{"formula": "NiCo₂FeB₄", "sg": "Pm, No. 6", "case": "Al_Fe, substituted fraction x = 1/4", "xc": "HSE06", "DOS within ~0.4 eV of EF [states/eV per atom]": 0.219}
{"formula": "Ga₂CoFe₄", "sg": "R3̄m, No. 166", "case": "Zn_Fe (next to 3 Co, 7 Fe and 4 Ga), substituted fraction x = 1/16", "xc": "PBEsol", "DOS within ~0.4 eV of EF [states/eV per atom]": 0.788, "spin polarisation of the electronic states near the Fermi level [%]": -12.19, "net spin magnetisation per cell [μB]": 32.95, "highest spin moment of any atom [μB]": 2.280}
{"formula": "Zn₄Mg₄Co", "sg": "P6̄, No. 174", "xc": "r2SCAN", "DOS within ~0.4 eV of EF [states/eV per atom]": 0.456}
{"formula": "CuAg₂NiO₄", "sg": "P2/m, No. 10", "xc": "HSE06", "DOS within ~0.4 eV of EF [states/eV per atom]": 0.025, "spin polarisation of the electronic states near the Fermi level [%]": 4.08, "highest spin moment of any atom [μB]": 1.055}